First-principles data

| Crystal | Symmetry | Theory | Remark | Lowest optical phonon at the zone centre (negative if imaginary) [cm⁻¹] |
|---|---|---|---|---|
| Cu2VS4 | P-42m | rVV10 | - | 75.30 |
| Ti2NbB4 | Immm | DFT-PBEsol | - | 238.0 |
| Sc2HfIr2 | P-3m1 | PET-OMAD-S (machine-learned potential) | - | 122.2 |
| SrAg5In | I-4m2 | DFT-PBEsol | - | 63.73 |
| VMnRuZn | F-43m | MACE-MPA-0 (machine-learned potential) | - | 137.1 |
| MgCuZn2Se4 | I-42m | PET-OMat-S (machine-learned potential) | - | 69.56 |
| Y2SnN | P63/mmc | DFT-PBEsol | - | 57.89 |
| Sn3As2S6 | P-3 | DFT-PBEsol | - | 39.26 |
| TiMn2Sb | Fm-3m | PET-OMat-S (machine-learned potential) | - | 215.8 |
| ZrRh3Zn2 | P-3m1 | PET-MAD-S 1.6 (machine-learned potential) | - | 71.85 |
| TiMnO4 | P2/c | DFT-PBEsol | not the ground state | 152.3 |
| Zr8CN2 | C2/m | PET-OMAD-S (machine-learned potential) | - | 44.73 |
| MgHg2Se3 | Imm2 | DFT-PBEsol | - | 24.23 |
| Sr2PtAl | R3m | DFT-PBEsol | - | 70.02 |
| CaMgY2 | P4/mmm | DFT-PBEsol | - | 103.8 |
| potassium hexafluoroiridate(V) | R-3m | SevenNet-0 (machine-learned potential) | - | -41.86 |
| In5N3P2 | R3m | DFT-PBEsol | - | 36.41 |
| Sr2MgS3 | P-3m1 | PET-OMat-S (machine-learned potential) | - | 84.44 |
| W2Ga2Al7 | C2/m | PET-OMat-S (machine-learned potential) | - | 70.36 |
| Al5PAsSb3 | Imm2 | DFT-PBEsol | - | 52.04 |
| Zr3CoBi | P21/m | MACE-MPA-0 (machine-learned potential) | - | 52.55 |
| Ca3Mg2In2 | Immm | DFT-PBEsol | - | 39.69 |
| Sn4BiTe5 | I4/m | PET-MAD-S 1.6 (machine-learned potential) | - | 18.16 |
| Cu2HgSiS4 | I-42m | DFT (r2SCAN) | - | 44.76 |
| RuCo2Ni2Al5 | P4mm | MACE-MPA-0 (machine-learned potential) | - | 87.75 |
| Ti2MoCu | Fm-3m | DFT-PBEsol | - | 185.2 |
| Ba2Pt3 | Cmce | DFT-PBEsol | - | 48.72 |
| Ti5Mn4Co | P4/mmm | SevenNet-l3i5 (machine-learned potential) | - | 64.72 |
| Nb3WMo6 | P21/m | DFT-PBEsol | - | 115.3 |
| Ca3CuIn3Si2 | P-62m | DFT-PBEsol | - | 84.18 |
| MgMoF6 | C2/m | CHGNet 0.3.0+D3(BJ) (machine-learned potential) | - | 64.30 |
| Sc4Au2AgGa | R-3m | DFT-PBEsol | - | 46.44 |